First-principles data

formula	symmetry	theory	result
BiSiSe3	R-3	r2SCAN+rVV10	net moment 0.00 μB/atom
trigonal CdLi2Te2	P3m1, no. 156	r2SCAN+rVV10	net moment 0.00 μB/atom
orthorhombic CuCsS	Cmcm, no. 63	rev-vdW-DF2	calculated band gap 1.58 eV
trigonal Ga5AgBa7Se15	P31c, no. 159	TASK	calculated band gap 3.41 eV
GaAl3Sb2As2	P-4m2	r2SCAN+rVV10	calculated least direct gap 1.24 eV
monoclinic Be2Ge2As3P(210)	C2, no. 5	r2SCAN	surface energy 1.02 J/m2
trigonal Sc7B2N5H2	P3m1, no. 156	r2SCAN	net moment 0.00 μB/atom
rhombohedral GeNCl	R3m, no. 160	r2SCAN+rVV10	volume 16.0 Å³/atom